DFT results

Crystal & Space group & System & Functional & Result \\
\hline
Pt2STe & - & sheet, two layers, parallel, S over Te & PBE+D3(BJ) & cell length a 3.773 Å; average nearest-neighbor distance 2.469 Å \\
intermetallic Ir$_2$Pd$_3$ & No. 71 & - & GGA-PBEsol & cell length a 2.720 Å; b lattice parameter 3.872 Å; c-axis length 13.56 Å; ρ 16.37 g/cm3; average nearest-neighbor distance 2.679 Å; avg. distance from Pd to its 12 NNs 2.726 Å \\